Task: estimate the DFT-r2SCAN result for the zirconium molybdenum sulfide ZrMo6S8 (#148).
Answer: electron mass (in the ab plane) 2.5 m_e and electron mass (along c) 0.61 m_e

Task: estimate the DFT-r2SCAN result for intermetallic Fe2CoRh (#123).
Answer: permittivity at 633 nm (ε1) 4.8 and permittivity at 633 nm (ε2) 20